conversion of the ring species cyclo[CCH(O)CHCHCH]* to cyclo[C(O)CCHCHCH]* with release of H* onto Cu(111) | optB88-vdW//rev-vdW-DF2 (remark: the same calculation in rev-vdW-DF2 missed its lab check) | activation barrier from the adsorbed reactant 0.53 eV
layered hexagonal ZnS alloyed with Ca (4.17% of the cation sublattice), flat layers imposed, stress-free, one quasi-random Zn46Ca2S48 cell | LDA (remark: the same calculation in HSE06 missed its lab check) | calculated band gap (counting any defect levels) 1.18 eV
zinc-blende BP [F-43m], K on B's site | HSE06 | highest stable charge 1 e | lowest stable charge -2 e
Ir(111) surface step CH<sub>3</sub>CH<sub>2</sub>OH(a) → CH<sub>3</sub>CH<sub>2</sub>O(a) + H(a) (1.9 MeCp/nm² preadsorbed), 1.61 nm² cell | RPBE//rev-vdW-DF2 (remark: the reactant is unbound in this method, so this means little) | activation barrier from the adsorbed reactant 0.69 eV
(10-10) surface of fluorinated wurtzite-type ZnO, 11.9 F atoms/nm², ligand transfer F* + ZrCl4 → Cl* + ZrFCl3, which hands Cl to a top Zn atom (originally bonded to 4 F and 1 O), 1.34 nm² cell | RPBE//r2SCAN+rVV10 (remark: not checked against measurements; other bonds change too; the surface is metastable, as it has a lower form) | adsorption energy before reaction (negative if bound) 0.05 eV
(0001) face of beta-Si<sub>3</sub>N<sub>4</sub> carrying 6.0 NH<sub>2</sub> sites and 6.0 NH sites per nm², band of the bend of CH bonded to two C and Ru (mixed with the C-C stretch of CH bonded to two C and Ru; the highest in wavenumber of 7 such; 2 modes per cell) at the reacting site after the step Ru(chd)(CO)3 → Ru(chd)(CO)2* + CO (chd = 1,3-cyclohexadiene), 1.5 nm² cell | PBEsol (remark: such values missed their lab check in r2SCAN+rVV10; the product may have lower forms) | harmonic wavenumber (intensity-weighted mean) 1386 cm-1
(2×1)-reconstructed Si(100) surface with each dimer capped by one OH and one H and all OH on the same side of the row, band of the N-C stretch of CH3 bonded to N (mixed with the N-C stretch of CH2 bonded to C and N; C-C stretch of CH3 bonded to C; the higher in wavenumber of 2 such; one mode per cell) at the reacting site after the step O-H* + Hf(NEtMe)4 → O-Hf(NEtMe)3* + HNEtMe, 1.2 nm² cell | PBEsol (remark: the product may have lower forms) | harmonic wavenumber 1136 cm-1
AlN(10-10) with adsorbed NH<sub>2</sub> (one per top Al) and H (one per top N), reaction N-H* + AlHMe2 → N-AlMe2* + H2 (first ligand exchange), 0.93 nm² cell | r2SCAN+rVV10 | length of the new Al-N bond in the product 1.84 Å
thermal atomic layer deposition of Mo<sub>5</sub>Si<sub>3</sub> from Mo(C<sub>6</sub>H<sub>6</sub>)<sub>2</sub> followed by SiH<sub>3</sub>N(CH<sub>3</sub>)<sub>2</sub> on the Si-terminated Mo<sub>5</sub>Si<sub>3</sub>(110) surface, doses: 10 Pa for 2 s then 100 Pa for 10 s, with 5 s purges | a mean-field microkinetic model on r2SCAN+rVV10//rev-vdW-DF2 (worse than guessing on published processes) (remark: this model missed its lab check; the model has no sink for the precursor's carbon, so any that stays limits growth; no growth of Mo5Si3; that may be false, as this functional puts deposition too far uphill; the lack of growth may be false, as a ligand can't leave in the model) | net Mo growth per cycle (100 °C) 0.00 atoms/nm² | net Si growth per cycle (100 °C) 0.00 atoms/nm²
In interface diffusion at the Ru(0001) ∥ TiN(111) CSL interface (Ti termination), matched at 16:13 surface cells, rotated by 13.9°, TiN strained by 0.3% and 0.3% | r²SCAN (remark: this method missed its lab check; an idealized interface) | migration barrier of the pair of substitutional In and a vacancy on Ru sites (along [2-1-10]) 2.46 eV | migration barrier of the pair of substitutional In and a vacancy on Ru sites (along [01-10]) 2.46 eV
ceria (CeO2), Mn on Ce's site | HSE06 | distance from the Mn atom to its nearest neighbour, O (charge +3) 1.59 Å | displacement of the Mn atom from the lattice site (charge +3) 0.00 Å | distance from the Mn atom to its nearest neighbour, O (charge +2) 1.70 Å | displacement of the Mn atom from the lattice site (charge +2) 0.58 Å | distance from the Mn atom to its nearest neighbour, O (charge +1) 1.71 Å | displacement of the Mn atom from the lattice site (charge +1) 0.00 Å
o-hafnium(IV) oxide [Pca2<sub>1</sub>], F<sub>O</sub>-La<sub>Hf</sub> complex, charge +1, spin 1/2, on the O site with 3 Hf at a mean 2.10 Å, about C1 symmetry, nucleus: F with 2 Hf at 2.11 to 2.18 Å and 1 La at 2.46 Å, part of the defect, 3.41 Å from the atom with the most spin | HSE06 (remark: a lower, rearranged state exists; the electron may be partly the host's own; in a test radical the isotropic part was over 25% off the all-electron value) | isotropic ¹⁹F hyperfine coupling a 0.37 MHz | axial ¹⁹F hyperfine coupling b (A∥ = a + 2b) 1.33 MHz
Al at the coincidence interface of Rh(111) with Ti(0001), one solute atom per 1.00 nm², matched at 16:13 surface cells, rotated by 13.9°, Ti strained by 1.6% and 1.6% | PBEsol (remark: the same calculation in r2SCAN missed its lab check; an idealized interface, with no sites tried inside the Ti; the conductor would break within itself first) | Rice-Wang change in the work of separation per solute atom (negative if embrittling) (solute on the Rh fracture surface) -0.36 eV
aqueous cleavage of the Si-Si bond of SiH2(NH2)-SiH3 (a cluster model of silicon-rich nitride) by F⁻, 3 further explicit waters, etchant at 1 mol/L, associative path | r2SCAN-D4/SMD//B3LYP-D4 (remark: this method missed its lab check; the change with temperature is unreliable) | log10 of the Eyring rate per bond in s⁻¹ (80 °C, 1 mol/L of etchant) 2.1
carbon [Fd-3m], Mg<sub>C</sub>-O<sub>C</sub> complex, charge 0, spin 1, about Cs symmetry, nucleus: Mg with 1 O at 1.73 Å and 10 C at 1.83 to 2.59 Å, part of the defect, 2.43 Å from the atom with the most spin | HSE06 (remark: the ground state is unsure; the isotropic part lacks core polarization) | principal ²⁵Mg hyperfine value (smallest in size) 0.32 MHz | principal ²⁵Mg hyperfine value (middle in size) 7.10 MHz | principal ²⁵Mg hyperfine value (largest in size) 7.95 MHz
ordered Ga<sub>0.25</sub>Al<sub>0.75</sub>P [P-43m], Pt<sub>Al</sub> center, an ordered alloy | r²SCAN (remark: this charge state isn't settled) | distance from the Pt atom to its nearest neighbour, P (charge +1) 2.33 Å | displacement of the Pt atom from the lattice site (charge +1) 0.08 Å | distance from the Pt atom to its nearest neighbour, P (charge 0) 2.33 Å | displacement of the Pt atom from the lattice site (charge 0) 0.15 Å | distance from the Pt atom to its nearest neighbour, P (charge -1) 2.35 Å | displacement of the Pt atom from the lattice site (charge -1) 0.12 Å